| Formula | Symmetry | Case | Method | Remark | Result |
|---|---|---|---|---|---|
| NaCu4S4 | P-3m1 | r2SCAN structure | DFT-HSE06 | - | average Fermi velocity 5.49 ×10⁵ m/s |
| amorphous In-Ga-O with In:Ga = 1:5 | - | O atom (bonded to 1 In and 3 Ga at 1.86 to 2.54 Å), sample 2, generated by quenching, no defect introduced | LAK on r2SCAN geometries | such values missed their lab check; a learned potential made the glass | ¹⁷O quadrupole coupling C_Q (eQV_zz/h) -2.04 MHz |
| non-crystalline SiO2 | - | one He atom, at rest in the lowest-energy site of one cell, centered 3.05 Å from the nearest atom of the pristine glass, shortest contact He–O 3.05 Å | r2SCAN+rVV10 | a learned potential made the glass | Bader charge on He -0.01 e; max. atomic displ. (host atoms) 0.01 Å; strain energy of the glass network 0.00 eV |
| the gas-phase dissociative electron attachment e⁻ + RuF(CO)3 → RuF(CO)2⁻ + CO | - | - | PBE0-D3(BJ)//ωB97X-D3(BJ) | not checked against measurements | thermochemical threshold at 0 K -1.32 eV |
| interstitial hydrogen in amorphous indium gallium zinc oxide (In:Ga:Zn = 1:1:2) | - | - | DFT-r2SCAN | a learned potential made the glass; the activation energy is too high, to judge by measurements | σ(Em) for long-range migration from the deepest site, over samples, q = +1 0.14 eV |
| a-TiO2 slab with 4.1 surface OH per nm² | - | reaction O-H* + Ru(tmm)(CO)3 → O-Ru(CO)3(tmm·H)* (Ru(tmm)(CO)3 = tricarbonyl(trimethylenemethane)ruthenium) at a full inhibitor layer of pyridine (bound by pyridine + H* → C5H6N*; 1.4 per nm²), 1.46 nm² periodic slab, gas held at 10 Pa | transition-state theory on HSE06-D3(BJ)//r2SCAN+rVV10 | not checked against measurements; a higher saddle may lie on the way; an unconfirmed saddle; one patch of a glass that a learned potential made; the reference layer relaxed to a lower form; with estimated vibrations | activation energy of the reaction from the adsorbed state, from the local Arrhenius slope at 250 °C 1.11 eV; log10 of the surface reaction rate constant relative to the adsorbed state, k in s⁻¹, T = 250 °C 2.6; log10 kr (reverse reaction, kr in s⁻¹) at 250 °C 7.1; log₁₀ of the forward reaction rate per surface site (s⁻¹) at 250 °C, back reaction ignored -3.7 |
| gaseous CoMe(CO)3 | - | name: tricarbonyl(methyl)cobalt | ωB97M-V without VV10//ωB97X-D3(BJ) | a ground state's spin is unsure | dipole moment 0.53 D |
| SiMe2Cl2 adsorbed on fluorinated monoclinic HfO2(-111), with 18.3 F per nm² | - | not dissociated, surface concentration 0.76E14 cm-2 | ωB97M-V//r2SCAN+rVV10 | not checked against measurements; the surface is metastable, as it has a lower form | E_ads (negative for stable adsorption) -0.64 eV |
| pristine C54-TiSi2(001) | - | reaction Mo(MeCp)(CO)2(NO) → Mo(MeCp)(CO)2* + NO* (Mo(MeCp)(CO)2(NO) = dicarbonyl(methylcyclopentadienyl)(nitrosyl)molybdenum), 1.57 nm² surface unit cell | rev-vdW-DF2//r2SCAN+rVV10 | r2SCAN+rVV10 missed its lab check on barriers; from a constrained structure, not a true saddle; the slab has a lower form | saddle-point energy relative to the isolated reactants -3.97 eV |
| reaction 3 MoH2Cp2(g) + 4/3 SiH3Cl(g) → Mo3Si(s) + 1/3 SiCl4(g) + 6 CpH(g) + 2 H2(g) | - | - | CCSD(T) with measured sublimation enthalpies and rev-vdW-DF2's formation energy of the solid | - | enthalpy of reaction at 298 K -1.74 eV |
| the gas-phase dissociative ionization e⁻ + CFCl2I → CFCl2⁺ + I + 2 e⁻ | - | - | CCSD(T)//ωB97X-D3(BJ) | - | thermochemical threshold at 0 K 10.06 eV |
| reaction Mo(CH2CHCH2)Cp(CO)2* → Mo(CH2CHCH2)Cp(CO)* + CO* on Mo(110) precovered with 1.1 (Cp) per nm² | - | 1.75 nm² surface supercell | r2SCAN+rVV10//rev-vdW-DF2 | the same calculation in rev-vdW-DF2 missed its lab check on clean surfaces' barriers; it may split as it lands | forward activation barrier from the adsorbed reactant 0.26 eV |
| the gas-phase dissociative ionization e⁻ + HfOBr → HfBr⁺ + O + 2 e⁻ | - | - | B2GP-PLYP-D3(BJ)//ωB97X-D3(BJ) | not checked against measurements | thermochemical threshold at 0 K 14.61 eV |
| beta-Si3N4 (0001) with 6.0 OH and 6.0 NH groups per nm² | - | reaction O-H* + Ru(dmpd)2 → O-Ru(dmpd)* + Hdmpd (Ru(dmpd)2 = bis(2,4-dimethylpentadienyl)ruthenium), 1.50 nm² surface unit cell | ωB97M-V//r2SCAN+rVV10 | r2SCAN+rVV10 missed its lab check on barriers; a lower path may exist; the saddle may be that of another motion; the slab has a lower form | activation barrier from the adsorbed state 1.16 eV; saddle-point energy relative to the isolated reactants 0.16 eV |
| a regular O atom near the interface of amorphous Al2O3 on amorphous InGaZnO4 | - | 6.6 Å into the amorphous InGaZnO4 from interface 2, total charge +1, reaction: O-H → H on another O, sought towards the channel's middle | DFT-r2SCAN | one path at one site in one model; may include a change elsewhere in the stack; not checked against measurements | forward activation energy 1.24 eV |
| one As atom filling a single Si vacancy in the top atomic layer of the Si-terminated (011) facet of IrSi | - | b < a < c setting | BEEF-vdW on rescaled rev-vdW-DF2 geometries | the same calculation in rev-vdW-DF2 missed its lab check on pure metals | energy change on replacing one silicon atom with arsenic drawn from gaseous AsH3 less 3/2 H2, the removed atom going to solid silicon -0.74 eV |